Simulation summary

We ran MACE-MPA-0 (machine-learned potential) on GaAl3Sb3As in R3m and found that its bulk modulus is 55 GPa.
When Co₃Pt₆Cu₂Ni in C2/m, monoclinic is calculated with PBEsol, the magnetization M is 0.62 Bohr magnetons per atom.
When Cs₂SnCl₂I₂ in I4/mmm, tetragonal (+0.8% biaxial strain parallel to (100)) is calculated with r²SCAN, the strain energy is 0.554 meV atom⁻¹ and the half-trace of the in-plane stress tensor (compression negative) is 0.253 GPa.
We ran r²SCAN+SOC on NaGaIn₂Cl₆ in R3̄, rhombohedral and found that its average volume per atom is 26.0 Å³/atom.
We ran PBEsol on BaSrCa₄P₄ in C2/m, monoclinic and found that its average volume per atom is 28.8 Å³/atom.
We ran r²SCAN on FrAgF₅ in C2/m, monoclinic and found that its electronic density of states near the Fermi level (within about 0.2 eV) is 0.074 states/eV per atom.
When Zn₄TaPN₆ in Cm, monoclinic is calculated with HSE06, the computed minimum direct energy gap is 3.958 eV.
When Ti3Pt2Si in P4/mmm is calculated with PBEsol, the electronic density of states near the Fermi level (within about 0.2 eV) is 0.883 states/eV per atom, the G_Hill is 84.47 GPa, the isotropic Young's modulus in the Voigt–Reuss–Hill (VRH) scheme is 221.2 GPa, the C11 is 330.0 GPa, the C12 is 102.1 GPa and the C13 is 137.5 GPa.